First-principles data

Calculations on TiSn3S4Se4 (C2/m) with PET-OMAD-S (machine-learned potential) yield a volume of 23.7 Å³ per atom.
Calculations on In8As3PSb4 (P3m1) with PBE+D3(BJ) (remark: doubtful: it includes the strain energy of another functional's geometry) yield an energy of formation of -0.08 eV per atom.
Calculations on the (0 1 0) monoclinic Ga2S3 surface (9.8 Å thick) with PBE yield an ionization potential of 6.24 eV.
Calculations on Cu substituting for Mg in MgCdO2 (P-4m2) (1 in 8) with PBEsol yield a net spin moment of the cell of 1 μB and a largest spin moment on one atom of 0.577 μB.